{"formula": "ordered Hf1.5Ti1.5Al", "sg": "Pmmm, No. 47", "xc": "r²SCAN", "states at Fermi level with spin-orbit coupling [per eV per atom]": 0.88, "cohesive energy with spin-orbit coupling [eV/atom]": 5.14}
{"formula": "Mn2TaTe6", "sg": "C2/m, No. 12", "xc": "r2SCAN+rVV10", "states at Fermi level with spin-orbit coupling [per eV per atom]": 0.38}
{"formula": "SnSb3", "sg": "Pmm2", "xc": "r2SCAN+rVV10", "states at Fermi level with spin-orbit coupling [per eV per atom]": 0.44}
{"formula": "Sr3Mg2Bi4", "sg": "C2/m", "xc": "r2SCAN+rVV10", "states at Fermi level with spin-orbit coupling [per eV per atom]": 0.65}
{"formula": "Sc3Ni8Sb", "sg": "R3m, No. 160", "xc": "r²SCAN", "states at Fermi level with spin-orbit coupling [per eV per atom]": 0.77}
{"formula": "Sr2Au4SnSi3", "sg": "P-4m2, No. 115", "xc": "r²SCAN", "states at Fermi level with spin-orbit coupling [per eV per atom]": 0.35}
{"formula": "Y4PdBi", "sg": "P21/m, No. 11", "xc": "r²SCAN", "states at Fermi level with spin-orbit coupling [per eV per atom]": 0.74}
{"formula": "Y4PtAu3", "sg": "Pmm2, No. 25", "xc": "r²SCAN", "states at Fermi level with spin-orbit coupling [per eV per atom]": 0.61}
{"formula": "HfTa3B4", "sg": "Pmm2, No. 25", "xc": "r²SCAN", "states at Fermi level with spin-orbit coupling [per eV per atom]": 0.20, "cohesive energy with spin-orbit coupling [eV/atom]": 7.53}
{"formula": "Hf2CoIr", "sg": "Fm-3m, No. 225", "xc": "r²SCAN", "states at Fermi level with spin-orbit coupling [per eV per atom]": 0.26, "cohesive energy with spin-orbit coupling [eV/atom]": 6.52}
{"formula": "NdOs2Si2", "sg": "I4/mmm, No. 139", "xc": "r²SCAN", "states at Fermi level with spin-orbit coupling [per eV per atom]": 0.48}
{"formula": "MgAu6", "sg": "P4/mmm, No. 123", "xc": "r²SCAN", "states at Fermi level with spin-orbit coupling [per eV per atom]": 0.29}